DFT results

At the HSE06 level, tetragonal Ag4CuI4Br (space group I4) shows a theoretical band gap of 1.71 eV.

According to r²SCAN, rhombohedral Hf3B2N2 (space group R3m) has a magnetic moment per atom of 0.00 Bohr magnetons per atom.

At the vdW-DF3-opt2 level, tetragonal InOBr (space group P4/nmm) shows a calculated density of 5.98 g/cm^3.

At the r²SCAN level, orthorhombic La2Cd3In (space group Pmm2) (spin polarisation off) shows a formation energy per atom of -0.50 eV atom⁻¹.

According to r²SCAN, orthorhombic SrLu2O(BO3)2 (space group Pnma) has a calculated density of 5.80 g/cm^3, an E_compound − E_competing phases of 80 meV atom⁻¹ and an atomisation energy per atom of 6.82 eV atom⁻¹.

At the PBEsol level, rhombohedral LaCo6Ni6B6 (space group R-3m) shows a PBEsol orientation-averaged coefficient of linear thermal expansion α at 300 K in the full quasiharmonic approximation of 7.7 10⁻⁶/K and a fraction of the positive expansion contribution compensated by NTE modes (mode Grüneisen parameter γ_i < 0) at 300 K, calculated with PBEsol of 1 %.

According to r²SCAN+rVV10, orthorhombic BaTh2Se6 (space group Immm) has a photon-energy span of the hyperbolic band of 1.73 eV, a chroma of 9, a perceptual lightness L* of 60, a color coordinate a* of 9, a b* color value (+ yellow, − blue) of 3 and a minimum plasma frequency over polarization directions of 0.66 eV.

At the r²SCAN level, orthorhombic BeTeO4 (space group C2221) shows a magnetic moment per atom of 0.00 Bohr magnetons per atom.

At the r²SCAN level, tetragonal CaPb2Sn (space group P4/mmm) shows a formation energy per atom of -0.38 eV atom⁻¹.

At the HSE06 level, tetragonal LiMnBi (space group P4/nmm) shows a theoretical band gap of 1.18 eV.

According to r²SCAN+rVV10, DySb (space group Fm-3m) has a calculated density of 8.06 g/cm^3, an E_compound − E_competing phases of -293 meV atom⁻¹ and a N(E_F) of 0.11 per eV per atom.

At the r²SCAN level, trigonal Ir2BeGe2 (space group P-3m1) shows a formation energy per atom of -0.24 eV atom⁻¹.

At the full matrix elements in PBEsol, on HSE06's bands level, 2H β-GaSe (carriers: electrons) shows a full-matrix-element electron mobility of 710 cm2/V·s.

According to r²SCAN+rVV10, hexagonal CaPd5 (space group P6/mmm) has a magnetic moment per atom of 0.00 Bohr magnetons per atom.

According to r²SCAN, hexagonal TiCrC2 (space group P63/mmc) has a formation energy per atom of -0.43 eV atom⁻¹.

According to r²SCAN, orthorhombic MgSc2O4 (space group Pnma) has a magnetic moment per atom of 0.00 Bohr magnetons per atom.

At the DD-r²SCANH with spin-orbit coupling level, orthorhombic Rb2Pt3Se4 (space group Fmmm) shows a bandgap difference (lowest direct − fundamental, DD-r2SCANH) of 0.18 eV.

At the HSE06 level, trigonal RbHg2TaF8 (space group P-31c) shows a magnetic moment per atom of 0.00 Bohr magnetons per atom.

At the r²SCAN+rVV10 level, K2TeCl6 (space group P21/c) shows a theoretical band gap of 2.89 eV.

According to HSE06, Ba8Ti3SiS16 (space group Pm) has a theoretical band gap of 3.11 eV.

At the r²SCAN+rVV10 level, orthorhombic LiAuS (space group Cmcm) shows a lowest optical phonon frequency at Γ of 53 1/cm and a frequency of the highest optical mode at the Γ point (LO–TO splitting included) of 477 1/cm.

According to r²SCAN, rhombohedral SrCu2In (space group R-3m) has a magnetic moment per atom of 0.00 Bohr magnetons per atom.

At the r²SCAN, from the optical spectrum level, YRhH3 (space group Cmcm) (wavelength: 633, thickness: 10) shows a plasma frequency ω_p of the free electrons of 4.02 eV.

At the phonons alone in PBEsol, at 300 K level, Sc2TlN (space group P63/mmc) shows an electronic mean free path ℓ at T = 300 K of 7.9 nm.